DFT results

We ran r2SCAN ΔSCF on r2SCAN+rVV10 geometries on a Nb atom (in Cl2Nb; bonded to 2 Cl, and to 3 Si of the surface) of reacted NbCl5 (split into Cl2Nb (on Si) and 3 × Cl (on Si)) on bare (100)-oriented silicon surface with asymmetric dimers in a primitive (2×2) pattern (coverage 0.85 × 10¹⁴ cm⁻²) (remark: not checked against measurements; other products may be lower; less sure for a transition metal in a compound) and found that its initial-state component of the Nb 3d5/2 binding energy shift with respect to Nb coordinated by 5 Cl atoms in gaseous NbCl5 is -2.34 eV.